Relaxed structures from a DFT study of these cases:
- cleavage on the (01-12) plane of Y (P63/mmc)
- the (01-12) surface of Y (P63/mmc); cut between atomic planes 1.42 Å apart

They can include metastable forms, forms that only their symmetry keeps from distorting, and reference structures, such as a clean host or a free molecule. Many lattices were held, and may come from another functional. Learned potentials proposed many of the starting structures, and made any amorphous part.

A slab (16 Y atoms), relaxed in r2SCAN with the first 4 atoms held:
16
Lattice="3.6857 0 0 0 8.5544 0 0 0 28.8" pbc="T T F"
Y 1.843 0.768 12.624
Y 0 3.458 14.041
Y 0 6.941 14.749
Y 1.843 1.076 16.165
Y 0 7.776 6.471
Y 1.843 1.929 7.698
Y 1.843 5.536 8.429
Y 0 8.215 9.802
Y 0 3.129 10.452
Y 1.843 5.826 11.948
Y 1.843 4.573 16.842
Y 0 7.27 18.338
Y 0 2.183 18.988
Y 1.843 4.862 20.361
Y 1.843 8.469 21.092
Y 0 2.622 22.318

A slab (16 Y atoms), relaxed in r2SCAN with the first 4 atoms held:
16
Lattice="3.6857 0 0 0 8.5544 0 0 0 30.2" pbc="T T F"
Y 1.843 0.768 13.332
Y 0 3.458 14.749
Y 0 6.941 15.457
Y 1.843 1.076 16.874
Y 0 3.444 7.32
Y 1.843 0.781 8.248
Y 1.843 5.645 9.121
Y 0 2.955 10.78
Y 0 8.05 10.783
Y 1.843 5.686 12.681
Y 1.843 4.713 17.525
Y 0 2.348 19.423
Y 0 7.444 19.426
Y 1.843 4.753 21.085
Y 1.843 1.062 21.958
Y 0 6.954 22.886

A slab (16 Y atoms), relaxed in r2SCAN with the first 4 atoms held:
16
Lattice="3.6857 0 0 0 8.5544 0 0 0 28.1" pbc="T T F"
Y 1.843 5.839 12.624
Y 1.843 0.768 13.332
Y 0 3.458 14.749
Y 0 6.941 15.457
Y 3.684 4.139 6.426
Y 3.684 7.926 6.976
Y 1.843 2.022 8.546
Y 1.842 5.527 8.976
Y 3.685 8.177 10.459
Y 3.684 3.186 11.254
Y 1.837 1.038 16.823
Y 1.847 4.608 17.623
Y 3.68 7.26 19.108
Y 3.68 2.209 19.527
Y 1.831 4.855 21.106
Y 1.845 0.105 21.655

A slab (32 Y atoms), relaxed in r2SCAN with the first 8 atoms held:
32
Lattice="3.6857 0 0 0 17.1089 0 0 0 28.1" pbc="T T F"
Y 1.843 5.839 12.624
Y 1.843 14.394 12.624
Y 1.843 0.768 13.332
Y 1.843 9.323 13.332
Y 0 3.458 14.749
Y 0 12.012 14.749
Y 0 6.941 15.457
Y 0 15.495 15.457
Y 0 4.172 6.421
Y 0 12.662 6.434
Y 0 7.946 6.98
Y 0 16.468 6.977
Y 1.843 2.026 8.529
Y 1.843 10.58 8.57
Y 1.843 5.533 8.977
Y 1.843 14.08 8.977
Y 0 8.173 10.46
Y 0 16.736 10.456
Y 0 3.182 11.247
Y 0 11.747 11.267
Y 1.843 1.044 16.834
Y 1.843 9.587 16.815
Y 1.843 4.598 17.625
Y 1.843 13.161 17.621
Y 0 7.255 19.104
Y 0 15.802 19.104
Y 0 10.754 19.511
Y 0 2.2 19.552
Y 1.843 4.866 21.104
Y 1.843 13.389 21.101
Y 1.843 8.673 21.647
Y 1.843 0.054 21.66
